Simulation summary

the gas-phase ligand exchange TiCpCl3 + Si2H6 → TiHCpCl2 + SiH3SiH2Cl by ωB97X-D3(BJ) => ΔS‡(298 K, 1 bar) relative to separated reactants on the singlet surface -188.5 J/(mol K), ZPE correction to the singlet barrier height measured from the isolated reactants 6.8 kJ mol⁻¹
protolytic elimination of HF from NbF₅ + HCOOH to form Nb(HCOO)F₄ in the gas phase by ωB97X-D3(BJ) => ΔS‡(298 K, 1 bar) relative to separated reactants on the singlet surface -176.2 J/(mol K), ZPE correction to the singlet barrier height measured from the isolated reactants 1.6 kJ mol⁻¹
gas-phase reaction Mo(CO)5 + cyclo[NHSiH2NHSiH2] → MoH(cyclo[NSiH2NHSiH2])(CO)5, second reactant: a molecular model of a silazane ring of two Si; surface modeled: silicon nitride by ωB97X-D3(BJ) (remark: a structure keeps a stray imaginary mode) => ΔS‡(298 K, 1 bar) relative to separated reactants on the singlet surface -156.8 J/(mol K), ZPE correction to the singlet barrier height measured from the isolated reactants -11.3 kJ mol⁻¹
gas-phase oxygen transfer Ir(acac) + N2O → IrO(acac) + N2, acac: acetylacetonate by ωB97X-D3(BJ) => ΔS_act at 298 K and 1 bar (triplet PES, separated reactants as reference) -141.8 J/(mol K), zero-point component of ΔH‡ for the S = 1 pathway vs. separated reactants -0.6 kJ mol⁻¹
gas-phase reaction WCl5 + Si(OCH3)(OSiH3)3 → W(CH3O)Cl4 + SiCl(OSiH3)3, second reactant: a molecular model of a methoxy group; surface modeled: silica by ωB97X-D3(BJ) => ΔS‡ (298 K, 1 bar, doublet path, vs. separated reactants) -244.2 J/(mol K), zero-point energy correction to the activation enthalpy from separated reactants (doublet pathway) 7.3 kJ mol⁻¹
gas-phase silylation reaction Hf(CH₃O)₄ + Si₂H₆ → Hf(CH₃O)₃(SiH₃) + SiH₃OCH₃ by ωB97X-D3(BJ) => ΔS‡(298 K, 1 bar) relative to separated reactants on the singlet surface -183.5 J/(mol K), ZPE correction to the singlet barrier height measured from the isolated reactants 9.7 kJ mol⁻¹
gas-phase reaction MoO2Br2 + Si(OH)(NH2)3 → MoO2(OSi(NH2)3)Br + HBr, second reactant: a molecular model of a silanol on nitride; surface modeled: silicon nitride by ωB97X-D3(BJ) (remark: another of the model's groups binds in the highest saddle, which may lie too low) => ΔS‡(298 K, 1 bar) relative to separated reactants on the singlet surface -205.3 J/(mol K), ZPE correction to the singlet barrier height measured from the isolated reactants -5.4 kJ mol⁻¹
the gas-phase silylation MoOCl4 + SiHCl3 → MoO(SiCl3)Cl3 + HCl by ωB97X-D3(BJ) (ωB97X-V for some structures) => ΔS‡(298 K, 1 bar) relative to separated reactants on the singlet surface -167.8 J/(mol K), ZPE correction to the singlet barrier height measured from the isolated reactants -6.1 kJ mol⁻¹
gas-phase reaction C6H5NH2 + cyclo[NHSiH2NHSiH2] → C6H5NHSiH2NHSiH2NH2, second reactant: a molecular model of a silazane ring of two Si; surface modeled: silicon nitride by ωB97X-D3(BJ) (remark: a structure keeps a stray imaginary mode) => ΔS‡(298 K, 1 bar) relative to separated reactants on the singlet surface -179.0 J/(mol K), ZPE correction to the singlet barrier height measured from the isolated reactants -1.6 kJ mol⁻¹
ligand-exchange pathway from SiH₂I₂ + BH₃ to SiH₃I + BH₂I in the gas phase by ωB97X-D3(BJ) => ΔS‡(298 K, 1 bar) relative to separated reactants on the singlet surface -149.6 J/(mol K), ZPE correction to the singlet barrier height measured from the isolated reactants 13.6 kJ mol⁻¹
gas-phase reaction HN(CH3)2 + cyclo[OSiH2OSiH2OSiH2OSiH2] → CH3N(CH3)SiH2OSiH2OSiH2OSiH2OH, second reactant: a molecular model of a siloxane ring of four Si; surface modeled: silica by ωB97X-D3(BJ) => ΔS‡(298 K, 1 bar) relative to separated reactants on the singlet surface -192.1 J/(mol K), ZPE correction to the singlet barrier height measured from the isolated reactants 4.9 kJ mol⁻¹
gas-phase protolysis MoO2Br2 + CH3CH(CH3)OH → MoO2(CH3CH(CH3)O)Br + HBr by ωB97X-D3(BJ) => ΔS‡(298 K, 1 bar) relative to separated reactants on the singlet surface -178.2 J/(mol K), ZPE correction to the singlet barrier height measured from the isolated reactants -11.7 kJ mol⁻¹
gas-phase abstraction Ru(cymene)(tmm) + H → Ru(cyclo[C(CH(CH3)2)CHCHC(CH2)CHCH])(tmm) + H2, cymene: p-cymene, tmm: trimethylenemethane by ωB97X-D3(BJ) => ΔS‡ (298 K, 1 bar, doublet path, vs. separated reactants) -101.2 J/(mol K), zero-point energy correction to the activation enthalpy from separated reactants (doublet pathway) -6.0 kJ mol⁻¹
vapor-phase conversion of RhH(CO)₃ into RhH₂(NH₂)(CO)₃ via NH₃ oxidative addition by ωB97X-D3(BJ) => ΔS‡(298 K, 1 bar) relative to separated reactants on the singlet surface -139.4 J/(mol K), ZPE correction to the singlet barrier height measured from the isolated reactants -1.9 kJ mol⁻¹
the gas-phase ligand exchange TiBr4 + SiH(CH3)3 → TiHBr3 + SiBr(CH3)3 by ωB97X-D3(BJ) => ΔS‡(298 K, 1 bar) relative to separated reactants on the singlet surface -165.3 J/(mol K), ZPE correction to the singlet barrier height measured from the isolated reactants 3.5 kJ mol⁻¹
vapor-phase conversion of TaF₅ and SiCl₃ into TaF₄ and SiCl₃F by an abstraction mechanism by ωB97X-D3(BJ) => ΔS‡ (298 K, 1 bar, doublet path, vs. separated reactants) -172.3 J/(mol K), zero-point energy correction to the activation enthalpy from separated reactants (doublet pathway) 2.2 kJ mol⁻¹